With GGA-PBEsol, we obtain for the band of the antisymmetric deformation of GeH3 bonded to Si (2 modes per cell) at the reacting site after the step GeH4(g) → GeH3* + H* (at the two atoms of one dimer (bare Si and bare Si)) on clean Si0.25Ge0.75(001)-2×1 (A_cell = 2.5 nm²) (remark: not checked against measurements; the product may have lower forms; rough, from few k-points) an infrared intensity (per cell, summed over both in-plane directions) of 100 km/mol. Calculations on initially bare RuAl(110), after adsorbing 4.0 I per nm² (1.00 nm² cell) with r²SCAN+rVV10 (remark: r2SCAN+rVV10's magnetism here may be an artefact) yield a number of broken back bonds in the cell of 0.0. Calculations on N_P in cubic indium monophosphide [F-43m] (defect charge 0, local symmetry Td) with PBEsol at r²SCAN's lattice yield a mean distance from N to 4 In neighbours (for the defect's N, 64-site cell, one k-point) of 2.257 Å. Calculations on a Cl atom (in AlCl2; bonded to Al; accepting 2 H bonds from O) of the adsorbed product of the step O-H* + AlCl3 → O-AlCl2* + HCl on non-crystalline SiO2 carrying 4.1 OH per nm² of surface (areal coverage of 0.69 per square nanometer) with r²SCAN ΔSCF on r²SCAN+rVV10 geometries (remark: its lab check passed, but had no case like this; one small patch, and a learned potential made the glass; the surface is metastable, as it has a lower form; the product may have lower forms) yield a core-level Cl 2p3/2 binding energy (from the vacuum level of the adsorbate-free surface, calibrated to one measured line) of 205.46 eV. Calculations on a Cl atom (bonded to 3 Ru of the surface) of reacted TiCl4 (split into Cl3Ti (on O and Ru) and Cl (on Ru)) on Ru(0001)-p(2×2)-O (θ = 1/4, hcp sites) (areal coverage of 0.99 per square nanometer) with r²SCAN ΔSCF on r²SCAN+rVV10 geometries (remark: its lab check passed, but had no case like this; other products may be lower) yield a core-level Cl 2p3/2 binding energy (from the Fermi level, calibrated to one measured line) of 198.76 eV. Calculations on an O atom (bonded to 2 Ga and 1 Zn; 2.55 Å from the defect) at an O vacancy holding one H (charge +1; as H on metal; the missing O was bonded to 2 In and 1 Ga; nearest metals Ga at 1.7 Å, In at 2.2 Å, In at 2.3 Å, Zn at 2.7 Å and Zn at 3.5 Å) in amorphous phase of In-Ga-Zn-O with 4:2:3 cation stoichiometry with HSE06 on r²SCAN geometries (remark: such values missed their lab check; a learned potential made the glass) yield a quadrupole coupling C_Q of ¹⁷O of 3.75 MHz. With r²SCAN+rVV10, we obtain for Gd–Si co-doped polar o-phase HfO2 (Pca2_1) with Gd on 6.25% and Si on 3.12% of cation sites, compensated by vacancies on 1.56% of O sites (all stresses relaxed to zero, one SQS model Hf29Gd2SiO63, homogeneous (not domain-wall) switching with polar and spacer layers swapped) (remark: not checked against measurements; includes an atom's hop to another site) an energy of the reversed state relative to the start, with the dopants left in place of 23.6 meV per formula unit and a spontaneous polarization (half the charge switched along c) of 44.2 μC/cm². Calculations on the reaction ZnCl2(NH3)(g) + e⁻ → ZnCl(NH3)⁺(g) + Cl(g) + 2e⁻ with ωB97M-V//ωB97X-D3(BJ) (remark: not checked against measurements) yield a thermochemical threshold energy at 0 K of 10.74 eV. Calculations on an adlayer of SiF on Si-terminated C54-TiSi2(111) (1.36 nm² cell) with rev-vdW-DF2 (remark: not checked against measurements; the surface itself rearranges; at best metastable in rev-vdW-DF2; lies above a mixture of thinner and denser layers in rev-vdW-DF2) yield a mean formation energy per adsorbate (12.5 per nm², against HF(g), SiH4(g) and H2(g)) of -1.14 eV. With CCSD(T)//ωB97X-D3(BJ), we obtain for the gas-phase EI fragmentation H2NCH2CH2NH2 + e⁻ → [CH2NH2]⁺ + CH2NH2 + 2e⁻ (parent molecule: ethylenediamine) a thermochemical threshold energy at 0 K of 9.45 eV. Calculations on the gas-phase dissociative electron attachment e⁻ + InMe2(CH2SiMe3) → InMe2⁻ + CH2SiMe3 with r²SCAN-D4//ωB97X-D3(BJ) (remark: not checked against measurements) yield a thermochemical threshold energy at 0 K of 1.33 eV. Calculations on a Ru atom (bonded to 10 C) of gaseous (2,4-dimethylpentadienyl)(ethylcyclopentadienyl)ruthenium (Ru(EtCp)(dmpd)) (isolated molecule) with PBEsol ΔSCF on r²SCAN+rVV10 geometries (remark: its lab check passed, but lacked some of these elements; its calibration, in a metal, may not carry over; less sure for a transition metal in a compound) yield a core-level Ru 3d5/2 binding energy (from the vacuum level, calibrated to one measured line) of 285.53 eV. With r²SCAN+rVV10, we obtain for a 6-atom Ag cluster on Ta(110) (unreacted with the surface) (remark: this method missed its lab check) an energy of the heaped or upright form less the flat-lying form of 1.06 eV. With optB86b-vdW, we obtain for a parallel bilayer of SnSe2 on HfSe2 in AbC BcA stacking (sites lettered from the bottom, anions in capitals, strained to a common lattice) (remark: not checked against measurements) a valence band maximum relative to the vacuum above of -5.836 eV and a conduction band minimum relative to the vacuum above of -5.410 eV. Calculations on the etch step (*N)2(*NH)Si(NH2) + HBr(g) → (*N)2(*NH)SiBr + NH3(g) (HBr replacing NH2) on β-Si3N4(0001) with 6.0 × 10^14 cm⁻² NH2 and 6.0 × 10^14 cm⁻² NH (A = 1.50 nm² per surface cell) with rev-vdW-DF2//r²SCAN+rVV10 (remark: not checked against measurements) yield a reaction energy (from the separated reactants to the separated products) of -0.39 eV, a reaction energy (from the separated reactants to the adsorbed products, before desorption) of -0.64 eV and a desorption energy of the gaseous product of 0.25 eV. With RPA+rSE@PBEsol//r²SCAN+rVV10, we obtain for ZrCl4 on amorphous Al2O3 with 7.2 OH/nm² (non-dissociative adsorption, θ = 0.90 nm⁻²) (remark: not checked against measurements; one small patch, and a learned potential made the glass; the surface is metastable, as it has a lower form; a bond of the surface opens) an adsorption energy (negative if bound) of -2.70 eV. With r²SCAN with a full core hole, we obtain for an O atom (neighbours Ga at 1.86 Å (which has 4 O), Zn at 1.91 Å (4 O), In at 2.13 Å (3 O); 3.41 Å from the defect) at an O vacancy (charge 0; the missing O was bonded to 1 In, 1 Ga and 2 Zn; nearest metals In at 1.5 Å, Zn at 2.2 Å, Zn at 2.3 Å, Ga at 2.7 Å and Zn at 3.5 Å) in amorphous phase of In-Ga-Zn-O with 1:1:2 cation stoichiometry (remark: such values missed their lab check; a learned potential made the glass) a shift of the onset of the O K-edge absorption (relative to the same atom without the defect) of 0.80 eV and a shift of the centroid of the O K-edge absorption (relative to the same atom without the defect) of 0.01 eV. Calculations on the gas-phase protolysis SiH3N(CH3)2 + N2H4 → SiH2(N(CH3)2)(NHNH2) + H2 with PBE0-D3(BJ)//ωB97X-D3(BJ) yield a reaction enthalpy at 298 K of -55.6 kJ/mol. With LC-ωPBE-D3(BJ)/SMD//B3LYP-D4, we obtain for Ge-Ge bond cleavage in GeH(GeH3)F-GeH3 (a cluster model of germanium) by OH⁻ in aqueous solution (explicit solvation by 3 further H2O, 1 mol dm⁻³ etchant, by an associative mechanism) (remark: this method missed its lab check; no saddle was found, so a constrained structure stands in for it) a Gibbs energy of the first transition state relative to the separated reactants (Ge-O forms, 25 °C) of 30.2 kJ/mol and a Gibbs energy of the second transition state relative to the separated reactants (Ge-Ge breaks, 25 °C) of 82.5 kJ/mol. Calculations on vacancy-mediated migration of copper in Al3Sc (scandium trialuminide) [Pm-3m] (substituting for Al, as a complex with a vacant Al site) with optB86b-vdW on r²SCAN geometries (remark: the same calculation in r2SCAN missed its lab check) yield an activation energy of diffusion at a fixed vacancy concentration of 1.13 eV. With r²SCAN, we obtain for an O atom (bonded to 4 In; 2.76 Å from the defect) at an O vacancy holding two H (charge +2; as one H on metal and a hydroxyl; the missing O was bonded to 4 In; nearest metals In at 2.1 Å, In at 2.2 Å, In at 2.3 Å, In at 2.3 Å and In at 3.4 Å) in amorphous phase of In-Ga-Zn-O with 10:1:1 cation stoichiometry (remark: not checked against measurements; a learned potential made the glass; without the cell's charged background, about 0.2 eV higher per unit of positive charge; with the core hole its sign may differ) an initial-state O 1s binding-energy shift (relative to its element's mean in the defect-free film) of -0.07 eV and an initial-state O 1s binding-energy shift (relative to the same atom without the defect) of 0.26 eV. Calculations on Cu_i in baddeleyite-type hafnium(IV) oxide (N↑ − N↓ equivalent to 1 μB at q = 0 and 0 μB at q = -1) with DD-r²SCAN (remark: one charge is never the lowest (negative U); such values missed their lab check) yield a vertical emission energy if radiative (electron capture at charge 0) of 0.34 eV and a vertical photoionization energy (electron release from charge -1) of 2.36 eV. With DFT-LDA, we obtain for w-AlN:(Mg,O) with Mg substituting 8.33% of cations and O substituting 8.33% of anions (unstressed, disorder represented by a single Al44Mg4N44O4 quasirandom cell) a longitudinal sound speed along c at open circuit of 10.60 km/s. With ωB97M-V//ωB97X-D3(BJ), we obtain for the gas-phase dissociation GeHMeCl⁻ → GeMeCl + H⁻ (remark: not checked against measurements) a dissociation energy at 0 K of 3.16 eV.